Simulation summary

formula & space group & case & method & calculated band gap [eV] & measured \\
\hline
rock-salt CsF & Fm-3m & -3% biaxial strain in the (001) plane & DFT (PBEsol) & 5.42 & unstrained CsF (Fm-3m): band gap 9.8 eV (single crystal, direct) \\